{"compound": "YSc2Zr3N6", "space_group": "C2/m", "method": "DFT-r2SCAN", "bulk modulus [GPa]": 228}